First-principles data

r2SCAN+rVV10 gives a vacuum-separated HfO₂ (101) slab containing 12 cation planes and constructed from the non-centrosymmetric orthorhombic structure (space group Pca2_1) (polar axis c, bare) (remark: not checked against measurements; it may have no barrier to the lower form; only metastable) an average bond length d_avg of O coordinated to 2 metal atoms at the surface with negative polarization charge of 1.98 Å, an avg. O Bader charge (bound to 2 cations, negative polar face) of -1.24 e, an average bond length d_avg of O coordinated to 3 metal atoms at the surface with negative polarization charge of 2.12 Å and an avg. O Bader charge (bound to 3 cations, negative polar face) of -1.30 e.
r2SCAN+rVV10 predicts that a vacuum-separated ZrO₂ (111) slab containing 4 cation planes and constructed from the non-centrosymmetric orthorhombic structure (space group Pca2_1) (polar axis c, with 1 × (OH⁻ added on the positive face and H⁺ added on the negative face) per 46 Å² cell) (remark: not checked against measurements) has a ⟨M–O⟩ bond length of 2-coordinated O at the positive polar (P⁺) termination of 2.03 Å, an average net atomic charge (Bader) of oxygen with 2 cation neighbors at the polarization's positive face of -1.28 e, a ⟨M–O⟩ bond length of 3-coordinated O at the positive polar (P⁺) termination of 2.18 Å, an average net atomic charge (Bader) of oxygen with 3 cation neighbors at the polarization's positive face of -1.33 e, a ⟨M–O⟩ bond length of 4-coordinated O at the positive polar (P⁺) termination of 2.20 Å and an average net atomic charge (Bader) of oxygen with 4 cation neighbors at the polarization's positive face of -1.35 e.
r2SCAN+rVV10 gives a free-standing (011) film of 7 cation layers cut from non-polar orthorhombic (Pbcn) Hf0.5Zr0.5O2 (indexed on a 4.9 × 5.7 × 5.2 Å cell, Hf and Zr in alternate planes, bare) (remark: not checked against measurements) an average M–O_2c bond length at the lower-vacuum-level surface of 1.98 Å, a mean Bader partial charge of O with cation coordination number 2 at the lower-vacuum-level termination of -1.25 e, an average M–O_3c bond length at the lower-vacuum-level surface of 2.07 Å and a mean Bader partial charge of O with cation coordination number 3 at the lower-vacuum-level termination of -1.32 e.